Simulation summary

PrNdO$_{2}$S in P3m1 by DFT (r2SCAN) -> nearest neighbours (Nd–O) 2.38 Å, nearest neighbours (Pr–O) 2.39 Å, nearest neighbours (Nd–S) 3.00 Å
Zr$_{3}$Rh$_{4}$Ge$_{4}$ in Immm by DFT (r2SCAN) -> nearest neighbours (Rh–Ge) 2.43 Å, nearest neighbours (Zr–Ge) 2.88 Å
Pd$_{7}$Au$_{3}$In in P1 by DFT (r2SCAN) -> nearest neighbours (Pd–Au) 2.78 Å, nearest neighbours (Pd–In) 2.79 Å
Cs2U3O8(TeO3)2 in P-1 by DFT (r2SCAN) -> nearest neighbours (U–O) 1.81 Å, nearest neighbours (Te–O) 1.86 Å, nearest neighbours (Cs–O) 3.04 Å
K$_{4}$BeAs$_{2}$ in R-3m by r2SCAN+rVV10 -> nearest neighbours (Be–As) 2.07 Å, nearest neighbours (K–As) 3.30 Å
CeEuCr2O6 in Imm2 by r2SCAN+U -> nearest neighbours (Cr–O) 1.96 Å, nearest neighbours (Ce–O) 2.29 Å, nearest neighbours (Eu–O) 2.35 Å
PtAuZn2 in I4/mmm by DFT (r2SCAN) -> nearest neighbours (Au–Zn) 2.73 Å, nearest neighbours (Pt–Zn) 2.73 Å
MgBe$_{2}$Br$_{6}$ in C2/c by r2SCAN+rVV10 -> nearest neighbours (Be–Br) 2.18 Å, nearest neighbours (Mg–Br) 2.51 Å
ScFe3C in Pm-3m by DFT (r2SCAN) -> nearest neighbours (Fe–C) 1.96 Å, nearest neighbours (Sc–Fe) 2.77 Å
HfTi$_{2}$Ga$_{4}$ in I4/mmm by DFT (r2SCAN) -> nearest neighbours (Ga–Ga) 2.54 Å, nearest neighbours (Ti–Ga) 2.71 Å, nearest neighbours (Hf–Ga) 2.80 Å
Mg$_{2}$TiGa in P4/mmm by DFT (r2SCAN) -> nearest neighbours (Mg–Mg) 2.90 Å, nearest neighbours (Ti–Ga) 2.90 Å
Ba3Pd3In8 in Immm by DFT (r2SCAN) -> nearest neighbours (Pd–In) 2.73 Å, nearest neighbours (Ba–Pd) 3.29 Å, nearest neighbours (Ba–In) 3.52 Å
Sc$_{5}$RhGa$_{4}$ in P4/mmm by DFT (r2SCAN) -> nearest neighbours (Sc–Rh) 2.80 Å, nearest neighbours (Sc–Ga) 2.88 Å
NbVAl in Pnma by DFT (r2SCAN) -> nearest neighbours (V–Al) 2.62 Å, nearest neighbours (Nb–Nb) 2.73 Å
Tl$_{3}$PrTm$_{2}$Se$_{6}$ in C2/m by r2SCAN+rVV10 -> nearest neighbours (Tm–Se) 2.83 Å, nearest neighbours (Pr–Se) 2.96 Å, nearest neighbours (Tl–Se) 3.23 Å
ScMg4Rh5 in P4/mmm by DFT (r2SCAN) -> nearest neighbours (Mg–Rh) 2.67 Å, nearest neighbours (Sc–Rh) 2.72 Å
AgNiCl$_{2}$F$_{3}$ in C2/c by r2SCAN+U -> nearest neighbours (Ni–F) 1.95 Å, nearest neighbours (Ag–F) 1.98 Å, nearest neighbours (Ag–Cl) 2.32 Å
NH$_{4}$Au(SCN)$_{2}$ in C2/c by r2SCAN+rVV10 -> nearest neighbours (N–H) 1.02 Å, nearest neighbours (C–N) 1.17 Å, nearest neighbours (C–S) 1.65 Å, nearest neighbours (Au–S) 2.31 Å
YAtCl$_{2}$ in C2/m by r2SCAN+rVV10 -> nearest neighbours (Y–Cl) 2.64 Å, nearest neighbours (Y–At) 3.11 Å
beryllium (Be) in P6$_{3}$/mmc by DFT (r2SCAN) -> nearest neighbours (Be–Be) 2.21 Å
BaMg$_{2}$(BO$_{3}$)$_{2}$ in P-1 by DFT (r2SCAN) -> nearest neighbours (B–O) 1.36 Å, nearest neighbours (Mg–O) 1.91 Å, nearest neighbours (Ba–O) 2.72 Å
Fe$_{7}$O$_{2}$F$_{14}$ in P-1 by r2SCAN+U -> nearest neighbours (Fe–O) 1.87 Å, nearest neighbours (Fe–F) 1.89 Å
TlRuCl6 in R-3m by r2SCAN+rVV10 -> nearest neighbours (Ru–Cl) 2.30 Å, nearest neighbours (Tl–Cl) 3.31 Å
K$_{2}$Sn$_{3}$I$_{8}$ in C2/m by r2SCAN+rVV10 -> nearest neighbours (Sn–I) 3.08 Å, nearest neighbours (K–I) 3.48 Å
CaY$_{3}$Co$_{8}$P$_{8}$ in P4/mmm by DFT (r2SCAN) -> nearest neighbours (Co–P) 2.21 Å, nearest neighbours (Y–P) 2.97 Å, nearest neighbours (Ca–P) 2.98 Å
C$_{13}$H$_{14}$CoN$_{2}$O$_{8}$S$_{2}$ in P-1 by r2SCAN+rVV10 -> nearest neighbours (H–O) 0.98 Å, nearest neighbours (H–C) 1.08 Å, nearest neighbours (N–C) 1.33 Å, nearest neighbours (C–C) 1.36 Å, nearest neighbours (O–S) 1.45 Å, nearest neighbours (Co–O) 2.07 Å
TlPb$_{2}$SbO$_{6}$ in C2/c by DFT (r2SCAN) -> nearest neighbours (Sb–O) 1.98 Å, nearest neighbours (Tl–O) 2.24 Å, nearest neighbours (Pb–O) 2.42 Å
Y11Mg9Co4 in Cmmm by DFT (r2SCAN) -> nearest neighbours (Mg–Co) 2.85 Å, nearest neighbours (Y–Co) 2.86 Å, nearest neighbours (Y–Mg) 3.18 Å
Y$_{5}$Sn$_{2}$Bi$_{2}$ in Cmce by r2SCAN+rVV10 -> nearest neighbours (Y–Sn) 3.08 Å, nearest neighbours (Y–Bi) 3.16 Å
Y$_{9}$Mg$_{4}$Ir in P6$_{3}$/mmc by DFT (r2SCAN) -> nearest neighbours (Y–Ir) 2.80 Å, nearest neighbours (Mg–Mg) 3.04 Å, nearest neighbours (Y–Mg) 3.31 Å
K$_{2}$ThTe$_{3}$O$_{12}$ in Pnma by DFT (r2SCAN) -> nearest neighbours (Te–O) 1.85 Å, nearest neighbours (Th–O) 2.34 Å, nearest neighbours (K–O) 2.58 Å
HfTi$_{2}$Pd$_{4}$As$_{4}$ in Pm by DFT (r2SCAN) -> nearest neighbours (Pd–As) 2.43 Å, nearest neighbours (Ti–As) 2.54 Å, nearest neighbours (Hf–As) 2.72 Å